First-principles data

formula; space group; system; method; remark; result
Al (aluminium); Fm-3m; substitutional Ir (Al site) at the 1/2⟨110⟩ dislocation of edge character, b = 1/2⟨110⟩, line direction ⟨112⟩, slip plane (111), defect spacing of 9.8 Å along the line; PBEsol; -; "Ir nearest-neighbour distance in bulk 2.76 angstrom; q_Löwdin(Ir), bulk 0.28 e"
additional iridium atom in the amorphous TiSi2O6 matrix; -; q = +3, ensemble mean over amorphous models, lowest-energy site in each; r²SCAN; "this method missed its lab check; a learned potential made the glass"; shortest interatomic distance from Ir 1.99 angstrom
additional iridium atom in the amorphous GeO2 matrix; -; q = +1, ensemble mean over amorphous models, lowest-energy site in each; r²SCAN; "this method missed its lab check; a learned potential made the glass"; shortest interatomic distance from Ir 2.00 angstrom